{"formula": "Rh", "sg": "Fm-3m", "case": "randomly placed F atoms on Rh sites, 5.8 per 100 lattice sites", "xc": "PBEsol", "remark": "many defects may have changed form on relaxing", "root-mean-square displacement of atoms from their ideal lattice positions [angstrom]": 0.17, "largest principal strain against the perfect crystal at equal volume, in any cell, uncertain by up to 2 points [%]": 0.2}
{"formula": "NiAl (nickel monoaluminide)", "sg": "Pm-3m, cubic", "case": "Ga randomly substituted for Al, 50% of Al sites, equivalent to 25.0 per 100 total lattice sites", "xc": "PBEsol", "root-mean-square displacement of atoms from their ideal lattice positions [angstrom]": 0.02, "largest principal strain against the perfect crystal at equal volume, in any cell, uncertain by up to 2 points [%]": 0.2}
{"formula": "YSi (yttrium monosilicide)", "sg": "Cmcm, orthorhombic", "case": "Y randomly substituted for Si, 12% of Si sites, equivalent to 6.2 per 100 total lattice sites", "xc": "PBEsol", "root-mean-square displacement of atoms from their ideal lattice positions [angstrom]": 0.22, "largest principal strain against the perfect crystal at equal volume, in any cell, uncertain by up to 2 points [%]": 2.5}
{"formula": "W", "sg": "Im-3m", "case": "randomly placed Zn atoms on W sites, 3.0 per 100 lattice sites", "xc": "PBEsol", "root-mean-square displacement of atoms from their ideal lattice positions [angstrom]": 0.02, "largest principal strain against the perfect crystal at equal volume, in any cell, uncertain by up to 2 points [%]": 0.1}
{"formula": "TiSi (titanium monosilicide)", "sg": "Pnma, orthorhombic", "case": "random vacancies on the Si sublattice, 3.1 per 100 lattice sites, i.e. 6% of the Si sublattice, ferromagnetic initialization", "xc": "PBEsol", "remark": "relaxed without spin", "root-mean-square displacement of atoms from their ideal lattice positions [angstrom]": 0.05, "largest principal strain against the perfect crystal at equal volume, in any cell, uncertain by up to 2 points [%]": 0.5}
{"formula": "Al3 Cu2", "sg": "P-3m1, trigonal", "case": "antisite mixing between the sublattices, chemical long-range order 0.75 on a scale from 0 for random to 1 for ordered", "xc": "PBEsol", "remark": "a cell changed shape, which a film might not allow", "root-mean-square displacement of atoms from their ideal lattice positions [angstrom]": 0.31, "largest principal strain against the perfect crystal at equal volume, in any cell, uncertain by up to 2 points [%]": 5.2}
{"formula": "Ta (elemental tantalum)", "sg": "Im-3m, cubic", "case": "Sn randomly substituted for Ta, 12.0 defects per 100 lattice sites", "xc": "PBEsol", "root-mean-square displacement of atoms from their ideal lattice positions [angstrom]": 0.09, "largest principal strain against the perfect crystal at equal volume, in any cell, uncertain by up to 2 points [%]": 0.5}
{"formula": "Mo (molybdenum)", "sg": "Im-3m, cubic", "case": "W randomly substituted for Mo, 25.0 defects per 100 lattice sites", "xc": "PBEsol", "root-mean-square displacement of atoms from their ideal lattice positions [angstrom]": 0.00, "largest principal strain against the perfect crystal at equal volume, in any cell, uncertain by up to 2 points [%]": 0.2}
{"formula": "CoSi2 (cobalt disilicide)", "sg": "Fm-3m, cubic", "case": "Sb randomly substituted for Si, 18% of Si sites, equivalent to 12.1 per 100 total lattice sites", "xc": "PBEsol", "root-mean-square displacement of atoms from their ideal lattice positions [angstrom]": 0.15, "largest principal strain against the perfect crystal at equal volume, in any cell, uncertain by up to 2 points [%]": 0.9}